Simulation summary

When the (110) surface of HfIrSn (F-43m) (6.7 Å film) is calculated with mBEEF, the N(E) within ~0.2 eV of E<sub>F</sub> is 1.050 states/eV per atom.

We ran HISS on Rh<sub>2</sub>CoAl<sub>3</sub> (P4/mmm, #123) and found that its N(E) within ~0.2 eV of E<sub>F</sub> is 0.176 states/eV per atom, its spin polarization around the Fermi energy is 36.57 % and its largest single-site spin moment (m<sub>max</sub>) is 1.383 μB.

We ran HISS on the V<sub>3</sub>SiC (1 1 0) surface (Cmcm, #63) (11.5 Å thin film) and found that its N(E) within ~0.2 eV of E<sub>F</sub> is 0.404 states/eV per atom.

When the ordered Ta<sub>1.5</sub>Nb<sub>0.5</sub>Mo (1 1 0) surface (P4/mmm, #123) (4.5 Å thin film) is calculated with r2SCAN meta-GGA, the N(E) within ~0.2 eV of E<sub>F</sub> is 1.205 states/eV per atom.

We ran DFT (PBEsol) on Mn<sub>3</sub>Fe<sub>3</sub>Co (R3m, #160) (remark: not the ground state) and found that its N(E) within ~0.2 eV of E<sub>F</sub> is 1.502 states/eV per atom, its spin polarization around the Fermi energy is -4.36 % and its largest single-site spin moment (m<sub>max</sub>) is 0.790 μB.

When YZrGe (I4/mmm, #139) is calculated with r2SCAN+SOC, the N(E) within ~0.2 eV of E<sub>F</sub> is 1.070 states/eV per atom.

When the Ag<sub>4</sub>Cu (1 1 0) surface (Pmmm, #47) (6.8 Å thin film) is calculated with HSE06 hybrid DFT (remark: doubtful), the N(E) within ~0.2 eV of E<sub>F</sub> is 0.294 states/eV per atom.

We ran vdW-DF-C09 on the Fe<sub>3</sub>CoNi (1 1 0) surface (P4mm, #99) (3.5 Å thin film) and found that its N(E) within ~0.2 eV of E<sub>F</sub> is 1.182 states/eV per atom and its largest single-site spin moment (m<sub>max</sub>) is 2.927 μB.